Calculated properties

Calculations on Sb on Si's site next to Zn on Si's site in diamond cubic Si [Fd-3m] (charge 0, spin 1/2, about Cs symmetry, nucleus: Si with 1 Zn at 2.32 Å and 3 Si at 2.33 to 2.34 Å, 4.01 Å from the atom with the most spin) with HSE06 hybrid DFT (remark: probably depends on the cell's size; rough, as it's sensitive to the k-mesh; the isotropic part lacks core polarization) yield a smallest-magnitude principal value of the ²⁹Si hyperfine tensor of 8.73 MHz, an intermediate-magnitude principal value of the ²⁹Si hyperfine tensor of 11.6 MHz and a ²⁹Si principal hyperfine coupling constant of largest magnitude of 12.4 MHz.